Q: What does r2SCAN give for Zn at the Pd position in WPd12 (space group Im-3) (site fraction 1/24)?
A: The unit cell dimension a is 7.379 angstrom, the ⟨d⟩ from the doped site to its 11 NNs is 2.744 angstrom and the change in average atomic volume is -0.222 %.

Task: estimate the LAK result for B substituting for C (site 1 of 2) in NaLaC2O6 (space group Pmc21) (1 in 8) (remark: doubtful).
Answer: net magnetic moment of the simulation cell (spin only) 1.001 Bohr magnetons

Task: estimate the r2SCAN+rVV10 result for a neutral missing Fe atom in FeNi2 (space group P-3m1) (in the iron-rich limit, using a cell of 27 atoms) (remark: doubtful: it includes the strain energy of another functional's geometry).
Answer: defect formation enthalpy ΔHf 1.7 eV

Q: What does r2SCAN give for Te substituting for Cl in BaH2O7Cl2 (space group C2/c) (1 in 4)?
A: The substitution energy is -1.9 eV.

Q: What does PBEsol give for the RhCo(10-10) surface (space group P-3m1) (11.3-Å-thick slab)?
A: The net magnetic moment μ is 0.9 μ_B/atom.

Q: What does PBEsol give for the (11-20) surface of AuCrTe2 (space group R-3m) (9.9 Å film)?
A: The net magnetic moment μ is 0.8 μ_B/atom.

Q: What does vdW-DF-cx give for Sb at the Te position in CuCo2Te4 (space group I41/amd) (site fraction 1/16)?
A: The DOS near EF (about ±0.4 eV) is 0.481 states/eV per atom.

Task: estimate the r2SCAN result for CuHg2InSe4 (space group Cm).
Answer: theoretical Eg 0.0 eV

Q: What does HSE12s give for a freestanding sheet of WSSe (space group Pmma) (layer count 2)?
A: The electron band mass is 0.38 mₑ.

Task: estimate the r2SCAN result for the CoPt2Cu4(010) surface (space group Immm) (7.2-Å-thick slab).
Answer: DOS near EF (about ±0.2 eV) 0.459 states/eV per atom, spin polarisation in the vicinity of the Fermi level -26.39 % and maximum atom-resolved spin moment 2.258 Bohr magnetons

Q: What does PET-OMAD-S+D3(BJ) (machine-learned potential) give for GaAl3As2Sb2 (space group Pm)?
A: The bulk elastic modulus is 62 GPa.

Q: What does PET-OMat-S (machine-learned potential) give for LaY2Li2Ag (space group I4mm)?
A: The ΔEf is 0.0 eV atom⁻¹.